At the DD-r²SCAN level, a carbon-for-silicon substitution complexed with the potassium interstitial in α-quartz silicon dioxide (P3_221) (energetically preferred configuration in each charge state) (remark: depends on the cell's size; not checked against measurements) shows a pressure coefficient of ε(+1/0) − EV of 238 meV/GPa and a pressure coefficient of EC − ε(+1/0) of -109 meV/GPa.